Calculated properties

crystal; symmetry; case; functional; remark; calculated band gap Eg [eV]; measured
Cu₂B₂S₃Se; C2, monoclinic; -2% biaxial strain parallel to (001); DFT-LDA; -; 1.43; -
PdRh₂Al₃; P-3m1, trigonal; -; PBEsol+DMFT; -; 0.00; -
BaCaS₂; R-3m, rhombohedral; at the lattice parameters of SrCaS₂; SOGGA11-X; -; 4.66; -
CuAu-ordered CuInS₂; -; -; HSE; -; 1.16; CuInS2 (chalcopyrite, I-42d): band gap = 1.5 eV (298 K)
Ta₂NbAsP₂; Cc, monoclinic; -; HSE; -; 0.00; -
Al₈P₇As; P3m1, trigonal; -; HSEsol; -; 2.27; -
Ga4SeTe5; R-3m; -; HISS; -; 0.00; -
SrAg₂SiS₃Se; P1, triclinic; -; r2SCAN+SOC; -; 1.00; -
TiNbPt₆; P4/mmm, tetragonal; -; WC; -; 0.00; -
BaMgAg₂Te₂F₂; P4mm, tetragonal; -; SCAN; -; 0.56; -
Al6Si5; R-3c; -2.4% biaxial strain in the (0001) plane, other dimensions held; HSE; -; 0.79; -
Cr₃Ge; Pm-3m, cubic; -; HSE; -; 0.00; Cr3Ge (A15, Pm-3n): band gap = 0 eV (a metal, no gap)
Ti₂Ru₃Al; P4/mmm, tetragonal; (001) biaxial strain, ε∥ = +3.6%, ε⊥ = 0; HSE; -; 0.00; -
K₂AsOF₅; I4mm, tetragonal; -; DSH; -; 9.46; -
Ba₃FeBi₂O₉; P-3m1, trigonal; -; MGGAC; -; 0.00; -
elpasolite K₂LiAlH₆; -; +0.8% biaxial strain parallel to (001); HSEsol; -; 3.30; -
HfZr₂TiO₈; Pm, monoclinic; +1% biaxial strain parallel to (001); DFT-LDA; -; 3.12; -
chalcopyrite AgInS₂; -; uniaxially strained by -1% along [100]; HISS; -; 2.09; unstrained AgInS2 (chalcopyrite, I-42d): band gap = 1.9 eV (298 K, low-temperature form)
Hf₃VCN₃; I4mm, tetragonal; -; HSE; not the ground state; 0.00; -
Na₂LiPSe₄; I-4, tetragonal; -; HSE; -; 2.40; -
CaMo2O4; Cmcm; -; HSE; -; 0.00; -
r-BS; R-3m; -; N12-SX; -; 3.06; optical gap = 3.1 eV (rhombohedral (r-BS), powder, absorption onset at 400 nm, p-type, UV-vis absorption)
Ni₄AgSb; C2/m, monoclinic; -; SOGGA11; -; 0.00; -
ZnCd₂Al₂S₆; P1, triclinic; -; SG4; -; 2.23; -